Calculated properties

Calculations on Nb5W4Co [P4/mmm] with r²SCAN (remark: not the ground state; doubtful) yield a volume of 16.3 Å3/atom.